According to r2SCAN+rVV10, Gd₂PdAuSe₅ (P1, No. 1) (remark: the magnetic order is undecided) has a net spin moment of 1.6 μ_B/atom. At the r2SCAN+U level, Mg5Mo2O8 (I4/mmm) shows a bulk modulus of 173 GPa. According to r2SCAN meta-GGA, Ca2Zr4MnZnAs7 (R3m) has a maximum local magnetic moment of 3.89 μ_B, a magnetic polarization J of 0.00 T, an abs(P(EF)) of 0.00 % and a min(E_non-FM) − EFM of -166 meV per magnetic atom. According to r2SCAN+U+rVV10, Sn₃O₄ (P2₁/c, No. 14) has a ΔEf of -1.7 eV per atom. At the r2SCAN meta-GGA level, Mn₄Ir₃Ga (I4̄m2, No. 119) shows a ΔEf of -0.4 eV per atom. According to r2SCAN meta-GGA, Cm₆NiSbAs (P6̄, No. 174) has a maximum local magnetic moment of 7.23 μ_B, a magnetic polarization J of 2.27 T, an abs(P(EF)) of 22 % and a min(E_non-FM) − EFM of 23 meV per magnetic atom. According to r2SCAN meta-GGA, the (110) surface of Cu4SiTe4 (P2221) has a surface energy per unit area of 0.1 J/m². According to r2SCAN meta-GGA, MnPdAl (P6₃/mmc, No. 194) has a net spin moment of 1.3 μ_B/atom. According to r2SCAN meta-GGA, Ca3Y2Sb4 (R3) has a net spin moment of 0.0 μ_B/atom. According to r2SCAN meta-GGA, Cu₂IrO₄ (P2/m, No. 10) has a ΔEf of -0.7 eV per atom. At the r2SCAN+rVV10 level, Nb₄S₅ (Cmc2₁, No. 36) shows a volumetric mass density of 5.72 g/cc, a formation energy with respect to competing phases of 97 meV/atom, an atomisation energy per atom of 5.90 eV per atom and an electronic DOS g(EF) of 0.34 per eV per atom. According to r2SCAN+U, Li₂FeVO₄ (I4̄m2, No. 119) has a modulus of rigidity (G) of 96 GPa and an elastic modulus (E) of 236 GPa. At the r2SCAN meta-GGA level, Ir3O5 (Pmma) shows a ΔEf of -0.8 eV per atom. At the r2SCAN meta-GGA level, CrIr₂Ag (C2/m, No. 12) shows a volumetric mass density of 15.60 g/cc, a formation energy with respect to competing phases of 111 meV/atom, an atomisation energy per atom of 5.23 eV per atom and an electronic DOS g(EF) of 0.44 per eV per atom. At the r2SCAN meta-GGA level, SrCrCoPdP₃ (Pc, No. 7) (remark: the magnetic order is undecided) shows a net spin moment of 0.3 μ_B/atom. According to r2SCAN with independent particles and G0W0's gap, at long wavelengths, NaScGeS₄ (C2/m, No. 12) (gap: G0W0, wavelength: 589, thickness: 500) has an index of refraction n(λ → ∞) at the independent-particle level of 2.17 and a zero-frequency birefringence at the independent-particle level of 0.173. At the r2SCAN meta-GGA level, Cs2ZnSn (Cmcm) shows an ion-clamped dielectric constant (r²SCAN) of 8.50. At the r2SCAN+U level, La₂O₂(N₂)(NO₃)₂ (C2/m, No. 12) shows a V/N of 15 Å³/atom. According to DFT (r2SCAN), LaCuO3 (R-3c) (start: r²SCAN) has a starting DFT (r2SCAN) gap for G0W0 of 0.59 eV. At the r2SCAN meta-GGA level, AlTi₃N₅ (I4̄m2, No. 119) shows a ΔEf of -1.5 eV per atom. At the r2SCAN+U level, Ti₂Si₂O₇ (P2₁/c, No. 14) shows a calculated smallest direct gap of 2.07 eV. According to r2SCAN+U, Cu₃Fe₈GeO₁₆ (P4̄m2, No. 115) has a ΔEf of -1.5 eV per atom. According to DFT (PBEsol), Nb₂Fe(211) (I4/mmm, No. 139) has a surface energy per unit area of 2.6 J/m². At the r2SCAN meta-GGA level, ScGaO₃ (P6₃/mmc, No. 194) (without spin polarization) shows a ΔEf of -3.0 eV per atom. According to r2SCAN meta-GGA, Sr3Au2O4 (Pmmn) has a ΔEf of -1.9 eV per atom. At the r2SCAN meta-GGA level, AlGe₅ (P1̄, No. 2) shows a volumetric mass density of 4.75 g/cc, a formation energy with respect to competing phases of 70 meV/atom, an atomisation energy per atom of 3.76 eV per atom and an electronic DOS g(EF) of 0.19 per eV per atom. According to r2SCAN+rVV10, Na19Sm13Bi8O40 (P1) has a V/N of 15 Å³/atom. At the r2SCAN+U level, LiFe(SO₄)F (P1̄, No. 2) (remark: the magnetic order is undecided) shows a maximum local magnetic moment of 3.41 μ_B, a magnetic polarization J of 0.13 T and a min(E_non-FM) − EFM of -5 meV per magnetic atom. At the r2SCAN+rVV10 level, ZrSe₄ (P2₁, No. 4) shows a calculated smallest direct gap of 1.12 eV. At the DD-r2SCANH level, β-Ca₂SiO₄ (P2₁/c, No. 14) shows a calculated bandgap energy of 8.5 eV. According to PBEsol+DMFT at 600 K with a fixed double counting, Cr₅PdGa₆ (Immm, No. 71) (double counting: fixed, bands: pbesol, kelvin: 600) has a minimum of the magnetic-ion character at the VBM and at the CBM (DMFT, 0 if gapless or if the gap is set by a wide band) of 0.00 %. According to r2SCAN meta-GGA, MnCo₂Ir (P4/mmm, No. 123) has a net spin moment of 1.5 μ_B/atom.